Computed values

At the PBEsol on HSE06 geometries level, the F–Au complex (F<sub>i</sub>–Au<sub>Si</sub>) in Si (charge 0, spin 1, about Cs symmetry, nucleus: Si with 4 Si at 2.35 to 2.37 Å, 3.83 Å from the atom with the most spin, mean of 2 alike) (remark: the ground state is unsure; the isotropic part lacks core polarization) shows an isotropic ²⁹Si hyperfine coupling a of -12.3 MHz and an axial ²⁹Si hyperfine coupling b (A∥ = a + 2b) of -0.18 MHz.